crystal & symmetry & case & theory & result \\
\hline
tetragonal Mo4TaW4 & I4/mmm, No. 139 & - & PET-OMat-S (machine-learned potential) & enthalpy of formation -0.07 eV/atom \\
monoclinic IrSn4 & C2/m, No. 12 & V_Sn[0] center, simulation box of 30 atoms & PBEsol & average DOS within approximately ±0.4 eV of the Fermi level 0.419 states/eV per atom \\